Simulation summary

[HSE06] Al₇Ba₂Zn (No. 115), point defect Sr_Ba, on 1 of 8 sublattice sites (remark: doubtful: it includes the strain energy of another functional's geometry): ΔE_sub = 0.1 eV
[r2SCAN] AgCdAlTe3 (Cm), (010) surface, 4.4 Å film: ionisation energy = 5.5 eV
[r2SCAN] Sc2FeRuCo4C2 (I4/mmm): cell volume per atom = 12 A^3/atom
[HSEsol] AgAl₄Cu₂ (No. 107), (100) surface, 4.1-Å-thick slab (remark: doubtful: the cell's symmetry or starting geometry may have kept it from a lower structure): DOS near EF (about ±0.2 eV) = 0.271 states/eV per atom
[HSE06] CoIrZnZr (No. 216), (110) surface, 8.7-Å-thick slab: DOS near EF (about ±0.2 eV) = 0.512 states/eV per atom
[MACE-MPA-0 (machine-learned potential)] AlCoNbRu (No. 99), point defect Al_Nb⁰ (next to 1 Al, 8 Co and 5 Nb), 48-site supercell, all Δμ = 0 relative to the elemental phases (remark: not the ground state): ΔEf = -1.2 eV
[r2SCAN+SOC] CY₃ (No. 166), (112̄0) surface, 7.1-Å-thick slab: DOS near EF (about ±0.2 eV) = 0.833 states/eV per atom
[HISS+SOC] cotunnite HfO2 (Pnma), (010) surface, 9.9 Å film (remark: doubtful: it includes the strain energy of another functional's geometry): surface energy = 1.5 J m-2
[PBEsol] HfSnS2Te2 (Imma): cell parameter a = 7.638 Å, lattice parameter b = 7.816 Å, c = 10.72 Å
[PBEsol] PtTe5 (P2/m), (100) surface, 10.2 Å film: DOS near EF (about ±0.2 eV) = 0.616 states/eV per atom
[r2SCAN] InLa₂Zn (No. 123): DOS near EF (about ±0.2 eV) = 0.852 states/eV per atom, Fermi-surface average of vF = 2.840 10⁵ m/s
[r2SCAN] CrN₆Ti₅ (No. 12), (010) surface, 8.9-Å-thick slab (remark: not the ground state): work function = 3.1 eV
[r2SCAN] CoMoPt₁₄ (No. 123), point defect v_Pt⁰ (site 5 of 5), 32-site supercell: average displacement of first-nearest-neighbor atoms away from the defect site = -0.065 Å, max. displacement of host atoms = 0.102 Å
[PBEsol] Fe₂GaIr₄Pd₂Ti₄Zn₃ (No. 42): cell volume per atom = 14 A^3/atom
[HSE06] Al₈As₃PSb₄ (No. 5): mean As–neighbor distance (4 nearest neighbors) = 2.472 Å, mean P–neighbor distance (4 nearest neighbors) = 2.405 Å
[PBEsol] FrH₂Na (No. 129), point defect v_Na⁰, 32-site supercell (remark: doubtful: the moment doesn't fit the electron count, so bands are partly filled on this k-mesh): M_tot per cell = 0.617 μ_B, maximum atom-resolved spin moment = 0.052 μ_B
[r2SCAN] baddeleyite-type NOTa, (110) surface, 7.0-Å-thick slab: calculated electronic band gap = 2.1 eV; vs experiment: bulk NOTa (P21/c): band gap 2.5 eV (approximate value)
[SCAN+rVV10] C₂Ge₇Si₇ (No. 8), point defect Siᵢ⁰, 32-site supercell, all Δμ = 0 relative to the elemental phases (remark: doubtful: it includes the strain energy of another functional's geometry): ΔEf = 1.2 eV
[rMS-RPBEl] Au3Ag2In4 (P3m1), neutral Ag-on-Au antisite (next to 1 Ag and 7 In), 36-atom cell: DOS near EF (about ±0.4 eV) = 0.352 states/eV per atom
[r2SCAN] Sr2Zn2As3 (C2/m), Ga substituting for Zn (site 1 of 2), 1 in 12: ΔE_sub = 0.6 eV
[N12] As₆LaY₅ (No. 12), point defect Heᵢ⁰, 36-site supercell, all Δμ = 0 relative to the elemental phases (remark: doubtful: it includes the strain energy of another functional's geometry): ΔEf = 1.6 eV
[LDA] As₂SSc₃ (No. 71), (010) surface, 8.0-Å-thick slab: work function = 3.8 eV
[HSE06] CrMn₃V₄ (No. 123), (110) surface, 8.0-Å-thick slab: DOS near EF (about ±0.2 eV) = 0.514 states/eV per atom
[HSE06] F₆MnSn (No. 2), point defect Fe_Mn, on 1 of 4 sublattice sites: cell parameter a = 5.574 Å, lattice parameter b = 5.587 Å, c = 5.701 Å, avg. dopant–NN distance (6 neighbors) = 2.083 Å, relative variation of the volume per atom = -1.491 %